First-principles data

crystal & space group & method & volume [Å^3/atom] \\
\hline
MnFe2Ni & R-3m & MACE-MPA-0 (machine-learned potential) & 11.2 \\
BaAlGaSiSe6 & P1 & r²SCAN & 26.9 \\